* hafnium germanate in I4₁/a: r2SCAN, Reuss's bound at 300 K Reuss bulk modulus at 300 K by r2SCAN 227.1 GPa; vs expt.: bulk modulus = 242 GPa